Computed values

Within rev-vdW-DF2, one iodine atom incorporated on the titanium sublattice of Al₃Ti at 4.0 Å below the aluminum-terminated (110) face (I moves off-site on relaxation) (remark: a host atom moved far off its site) is found to have a height of I above the clean surface's top atoms of -2.70 Å, a displacement of I from the lattice site of 1.32 Å, a distance from I to the nearest Al of 2.82 Å, a distance from I to the nearest Ti of 3.00 Å, a Bader charge of I of -1.09 e and a largest displacement of a host atom of 1.24 Å.
I in place of one Nb atom 4.1 Å below the Si-terminated NbSi2(10-12) surface (I relaxes off the site) was studied in rev-vdW-DF2 (remark: a host atom moved far off its site), where its height of I above the clean surface's top atoms equals -3.26 Å, its displacement of I from the lattice site equals 0.99 Å, its distance from I to the nearest Si equals 2.65 Å, its distance from I to the nearest Nb equals 2.80 Å, its Bader charge of I equals -0.36 e and its largest displacement of a host atom equals 1.34 Å.
I_Cu in Cu(110) (site depth 2.5 Å) was studied in rev-vdW-DF2 (remark: metastable, as a structure with a displaced host atom lies lower), where its height of I above the clean surface's top atoms equals -2.41 Å, its displacement of I from the lattice site equals 0.06 Å, its distance from I to the nearest Cu equals 2.63 Å, its Bader charge of I equals -0.10 e and its largest displacement of a host atom equals 0.40 Å.
one I atom replacing one Si atom 5.3 Å under the Si-terminated (021) face of ZrSi₂ (axes c < a < b) was studied in rev-vdW-DF2, where its height of I above the clean surface's top atoms equals -5.20 Å, its displacement of I from the lattice site equals 0.10 Å, its distance from I to the nearest Zr equals 2.85 Å, its distance from I to the nearest Si equals 2.87 Å, its Bader charge of I equals -0.53 e and its largest displacement of a host atom equals 0.36 Å.
I_Si in CoSi₂(111) (Si-terminated, top-plane site) (I moves off-site on relaxation) was studied in rev-vdW-DF2, where its height of I above the clean surface's top atoms equals 0.95 Å, its displacement of I from the lattice site equals 0.95 Å, its distance from I to the nearest Co equals 2.65 Å, its Bader charge of I equals -0.14 e and its largest displacement of a host atom equals 0.09 Å.
I in place of one Si atom 0.4 Å below the Sc-terminated ScSi(010) surface (axes c < a < b, I relaxes off the site) was studied in rev-vdW-DF2 (remark: run without spin, though it may be magnetic), where its height of I above the clean surface's top atoms equals 1.70 Å, its displacement of I from the lattice site equals 2.09 Å, its distance from I to the nearest Sc equals 3.15 Å, its Bader charge of I equals -0.79 e and its largest displacement of a host atom equals 0.09 Å.
I in place of one Si atom 5.1 Å below the Si-terminated C49-TiSi2(021) surface (axes a < c < b) was studied in rev-vdW-DF2 (remark: the real surface would probably be partly covered by its own adatoms), where its height of I above the clean surface's top atoms equals -5.00 Å, its displacement of I from the lattice site equals 0.09 Å, its distance from I to the nearest Ti equals 2.68 Å, its distance from I to the nearest Si equals 2.75 Å, its Bader charge of I equals -0.56 e and its largest displacement of a host atom equals 0.33 Å.
substitutional I at a top-layer Al site of the Al/Sc-terminated Al₃Sc(111) surface (I moves off-site on relaxation) was studied in rev-vdW-DF2, where its height of I above the clean surface's top atoms equals 1.32 Å, its displacement of I from the lattice site equals 1.32 Å, its distance from I to the nearest Sc equals 3.14 Å, its distance from I to the nearest Al equals 3.35 Å, its Bader charge of I equals -0.65 e and its largest displacement of a host atom equals 0.20 Å.
Within rev-vdW-DF2, a single I-for-Si substitution in the terminating Ni/Si plane of NiSi(010) (b < a < c setting, I relaxes off-site) is found to have a height of I above the clean surface's top atoms of 1.74 Å, a displacement of I from the lattice site of 1.91 Å, a distance from I to the nearest Ni of 2.51 Å, a Bader charge of I of -0.26 e and a largest displacement of a host atom of 0.11 Å.
Within rev-vdW-DF2, one iodine atom incorporated in MnP-type RhSi at the rhodium lattice site 0.5 Å below the (011) surface terminated by silicon (b < a < c setting, I relaxes off-site) is found to have a height of I above the clean surface's top atoms of 1.53 Å, a displacement of I from the lattice site of 2.39 Å, a distance from I to the nearest Rh of 2.76 Å, a distance from I to the nearest Si of 2.85 Å, a Bader charge of I of -0.25 e and a largest displacement of a host atom of 0.29 Å.
Within rev-vdW-DF2, substitutional I at the Mo site 5.0 Å below the Si-terminated (112) surface of tetragonal MoSi₂ (remark: metastable, as a structure with a displaced host atom lies lower) is found to have a height of I above the clean surface's top atoms of -4.41 Å, a displacement of I from the lattice site of 0.63 Å, a distance from I to the nearest Si of 2.66 Å, a distance from I to the nearest Mo of 2.81 Å, a Bader charge of I of -0.31 e and a largest displacement of a host atom of 1.11 Å.
Within rev-vdW-DF2, I-substituted Rh(110) (one host atom replaced in the top layer) (I moves off-site on relaxation) (remark: metastable, as the impurity lies lower away from the site) is found to have a height of I above the clean surface's top atoms of 0.99 Å, a displacement of I from the lattice site of 1.50 Å, a distance from I to the nearest Rh of 2.72 Å, a Bader charge of I of -0.03 e and a largest displacement of a host atom of 0.05 Å.